Calculated properties

When CTAS (Al₃Ca₃O₁₄Si₂Ta) is calculated with MACE-MPA-0 (machine-learned potential), the elastic constant C44 is 41.64 GPa, the Poisson's ratio (Hill average) is 0.312, the longitudinal speed of sound in a polycrystal is 6.388 km/s, the transverse speed of sound in a polycrystal is 3.338 km/s and the elastic Debye temperature is 481.1 K.
When Co2NiPt3 (P3m1) is calculated with EAM (force field), the elastic constant C44 is 57.55 GPa, the Poisson's ratio (Hill average) is 0.377, the longitudinal speed of sound in a polycrystal is 4.296 km/s, the transverse speed of sound in a polycrystal is 1.908 km/s and the elastic Debye temperature is 273.5 K.
We ran PET-OMat-S (machine-learned potential) on ZrTiZnGa (I-4m2) and found that its elastic constant C44 is 79.91 GPa, its Poisson's ratio (Hill average) is 0.321, its longitudinal speed of sound in a polycrystal is 4.951 km/s, its transverse speed of sound in a polycrystal is 2.544 km/s and its elastic Debye temperature is 328.5 K.
When tetragonal Ag₂Rh₅ (I4/mmm, No. 139) is calculated with PET-OMat-S (machine-learned potential), the elastic constant C44 is 78.98 GPa, the Poisson's ratio (Hill average) is 0.294, the longitudinal speed of sound in a polycrystal is 4.937 km/s, the transverse speed of sound in a polycrystal is 2.666 km/s and the elastic Debye temperature is 358.7 K.
We ran GGA-PBEsol on trigonal BeMn₂Se₂Te (P3m1, No. 156) (remark: not the ground state) and found that its elastic constant C44 is 13.01 GPa, its largest spin moment on one atom is 4.313 μB, its Poisson's ratio (Hill average) is 0.352, its longitudinal speed of sound in a polycrystal is 3.997 km/s, its transverse speed of sound in a polycrystal is 1.909 km/s and its elastic Debye temperature is 221.9 K.
When tetragonal AgCsO (I4/mmm, No. 139) (at the lattice parameters of CsAuO) is calculated with PET-OMAD-S (machine-learned potential), the elastic constant C44 is 6.69 GPa, the Poisson's ratio (Hill average) is 0.307, the longitudinal speed of sound in a polycrystal is 2.819 km/s, the transverse speed of sound in a polycrystal is 1.487 km/s and the elastic Debye temperature is 167.2 K.
When hexagonal GaMn₄N₂Zn (P-6m2, No. 187) is calculated with PET-OMat-S (machine-learned potential), the elastic constant C44 is 83.74 GPa, the Poisson's ratio (Hill average) is 0.286, the longitudinal speed of sound in a polycrystal is 5.996 km/s, the transverse speed of sound in a polycrystal is 3.280 km/s and the elastic Debye temperature is 489.1 K.
We ran MACE-MPA-0 (machine-learned potential) on orthorhombic CrSb₂Ti₆ (Amm2, No. 38) (remark: doubtful: it relaxed to a cell whose proportions differ from the given one's by over 8%) and found that its elastic constant C44 is 74.90 GPa, its Poisson's ratio (Hill average) is 0.320, its longitudinal speed of sound in a polycrystal is 5.381 km/s, its transverse speed of sound in a polycrystal is 2.771 km/s and its elastic Debye temperature is 355.3 K.
When tetragonal CoGaGe (P4/nmm, No. 129) is calculated with MACE-MPA-0 (machine-learned potential), the elastic constant C44 is 55.93 GPa, the Poisson's ratio (Hill average) is 0.286, the longitudinal speed of sound in a polycrystal is 5.053 km/s, the transverse speed of sound in a polycrystal is 2.767 km/s and the elastic Debye temperature is 378.3 K.
We ran MEAM (force field) on Mn4Fe (I4/m) (remark: doubtful: it relaxed to a cell whose proportions differ from the given one's by over 8%) and found that its elastic constant C44 is 87.03 GPa, its Poisson's ratio (Hill average) is 0.333, its longitudinal speed of sound in a polycrystal is 5.346 km/s, its transverse speed of sound in a polycrystal is 2.675 km/s and its elastic Debye temperature is 387.1 K.
We ran SevenNet-0 (machine-learned potential) on tetragonal Fe₄GeMn₂Si (P4/mmm, No. 123) and found that its elastic constant C44 is 117.1 GPa, its Poisson's ratio (Hill average) is 0.360, its longitudinal speed of sound in a polycrystal is 6.115 km/s, its transverse speed of sound in a polycrystal is 2.861 km/s and its elastic Debye temperature is 427.8 K.
We ran SevenNet-l3i5 (machine-learned potential) on tetragonal Br₂Cl₂Rb₂Zn (I4/mmm, No. 139) and found that its elastic constant C44 is 1.98 GPa, its Poisson's ratio (Hill average) is 0.344, its longitudinal speed of sound in a polycrystal is 2.520 km/s, its transverse speed of sound in a polycrystal is 1.228 km/s and its elastic Debye temperature is 129.7 K.
When hexagonal BaPt (P6₃/mmc, No. 194) is calculated with HISS, the elastic constant C44 is 17.29 GPa, the Poisson's ratio (Hill average) is 0.334, the longitudinal speed of sound in a polycrystal is 2.959 km/s, the transverse speed of sound in a polycrystal is 1.478 km/s and the elastic Debye temperature is 158.0 K.
When hexagonal TaTi₅ (P-62m, No. 189) is calculated with EAM (force field), the elastic constant C44 is 32.57 GPa, the Poisson's ratio (Hill average) is 0.369, the longitudinal speed of sound in a polycrystal is 4.804 km/s, the transverse speed of sound in a polycrystal is 2.188 km/s and the elastic Debye temperature is 281.3 K.
When Sr2ScO3F (P4/nmm) is calculated with SevenNet-l3i5 (machine-learned potential), the elastic constant C44 is 31.22 GPa, the Poisson's ratio (Hill average) is 0.307, the longitudinal speed of sound in a polycrystal is 5.814 km/s, the transverse speed of sound in a polycrystal is 3.071 km/s and the elastic Debye temperature is 409.4 K.
We ran PET-OMat-S (machine-learned potential) on rhombohedral Ag₂Cu₃ (R-3m, No. 166) (at the lattice parameters of Rh₂Cu₃) and found that its elastic constant C44 is 42.25 GPa, its Poisson's ratio (Hill average) is 0.382, its longitudinal speed of sound in a polycrystal is 5.041 km/s, its transverse speed of sound in a polycrystal is 2.206 km/s and its elastic Debye temperature is 315.9 K.